Relaxed structures from a DFT study of the reaction WO2Cl2* → WO2Cl* + Cl* on Si-terminated tetragonal WSi2(112) precovered with 8.0 Cl per nm²

They can include metastable forms and reference structures, such as a clean host or a free molecule. Learned potentials proposed many of the starting structures, and made any amorphous part.

A slab (Cl10Si60W24), relaxed in rev-vdW-DF2 with the first 48 atoms held:
94
Lattice="12.8777 0 0 -3.2607 9.6582 0 0 0 25" pbc="T T F"
Si 3.079 3.092 6
Si 9.518 3.092 6
Si -0.154 6.311 6
Si 6.285 6.311 6
Si 3.051 9.531 6
Si 9.49 9.531 6
Si 5.51 2.3 6.67
Si 11.949 2.3 6.67
Si 2.276 5.519 6.67
Si 8.715 5.519 6.67
Si -0.957 8.739 6.67
Si 5.482 8.739 6.67
W 1.479 1.485 7.322
W 7.918 1.485 7.322
W 4.685 4.705 7.322
W 11.124 4.705 7.322
W 1.451 7.924 7.322
W 7.89 7.924 7.322
Si 3.887 0.671 7.973
Si 10.326 0.671 7.973
Si 0.654 3.89 7.973
Si 7.093 3.89 7.973
Si 3.86 7.109 7.973
Si 10.299 7.109 7.973
Si 3.085 3.098 8.643
Si 9.524 3.098 8.643
Si -0.148 6.317 8.643
Si 6.29 6.317 8.643
Si 3.057 9.537 8.643
Si 9.496 9.537 8.643
W 5.493 2.283 9.294
W 11.932 2.283 9.294
W 2.26 5.503 9.294
W 8.699 5.503 9.294
W -0.973 8.722 9.294
W 5.465 8.722 9.294
Si 1.462 1.468 9.946
Si 7.901 1.468 9.946
Si 4.668 4.688 9.946
Si 11.107 4.688 9.946
Si 1.435 7.907 9.946
Si 7.874 7.907 9.946
Si 3.893 0.676 10.616
Si 10.332 0.676 10.616
Si 0.66 3.896 10.616
Si 7.099 3.896 10.616
Si 3.866 7.115 10.616
Si 10.304 7.115 10.616
W 3.079 3.088 11.249
W 9.513 3.099 11.232
W -0.162 6.314 11.215
W 6.288 6.316 11.287
W 3.058 9.522 11.311
W 9.476 9.518 11.253
Si 5.494 2.308 11.895
Si 11.88 2.336 11.92
Si 2.277 5.545 11.857
Si 8.743 5.463 11.969
Si -0.97 8.709 12.025
Si 5.465 8.732 11.988
Si 7.97 1.515 12.601
Si 11.173 4.713 12.624
Si 7.922 7.885 12.609
Si 1.446 1.46 12.691
Si 4.669 4.691 12.69
Si 1.405 7.921 12.79
W 0.701 3.916 13.135
W 3.867 0.739 13.189
W 10.358 0.713 13.185
W 7.128 3.93 13.188
W 3.868 7.055 13.181
W 10.321 7.104 13.238
Si 6.188 0.333 13.84
Si 3.033 3.069 13.818
Si -0.146 6.284 13.785
Si 9.502 9.446 13.827
Si 6.214 6.287 13.913
Si 2.262 5.492 14.34
Si -0.47 2.061 14.487
Si 8.996 2.493 14.603
Si 5.333 2.759 14.59
Si 8.777 5.453 14.648
Si 6.606 8.557 14.747
Cl 3.615 8.523 15.278
Cl -0.224 9.56 15.447
Si -1.696 7.783 15.491
Cl 10.39 4.035 15.621
Cl 8.221 1.888 16.466
Cl -0.176 2.114 16.553
Cl 4.941 2.768 16.645
Cl 7.984 5.688 16.592
Cl -0.461 6.528 16.71
Cl 6.56 8.577 16.809
Cl 9.984 8.539 17.009
